crystal	case	method	remark	coating-induced work function change [eV]
(111) face of bare copper	ordered monolayer of the alkyne C6H10 (R-C≡CH → RCC* + ½ H2, R = butyl), 4.55 × 10¹⁴ molecules/cm², 1 per cell	rev-vdW-DF2	this kind of calculation missed its lab check; such changes were mostly too negative	-2.03